{"formula": "O vacancy with 2 added H atoms near the amorphous Al2O3/amorphous InGaZn4O7 interface", "case": "0.7 angstroms inside the Al2O3 (amorphous) from interface 1", "xc": "r2SCAN meta-GGA", "remark": "one site in one model; one charge is only metastable; includes a wider rearrangement of the stack; the same calculation in HSE06 missed its lab check", "(+2/0) charge transition level above the a-InGaZn4O7 VBM [eV]": 2.36}
{"formula": "defect complex of N_O and H near the interface of amorphous HfO2 on amorphous InGaZn4O7", "case": "2.7 angstroms inside the InGaZn4O7 (amorphous) from interface 1", "xc": "HISS", "remark": "one site in one model; a metastable level in HSE06; the glass itself may hold the carrier; the passivant doesn't stay bonded at the defect; includes a wider rearrangement of the stack; its depth differs with its charge; the same calculation in HSE06 missed its lab check", "(+4/+3) charge transition level above the a-InGaZn4O7 VBM [eV]": 2.56, "(+3/+2) charge transition level above the a-InGaZn4O7 VBM [eV]": 2.80}